In₄Ni₃Pd (Im3̄m, No. 229); HSE12 (remark: without LO-TO splitting); top optical phonon 207 cm⁻¹
CaNi3Al2 (P6/mmm), at 2 GPa; HSE06 hybrid DFT (remark: without LO-TO splitting); top optical phonon 391 cm⁻¹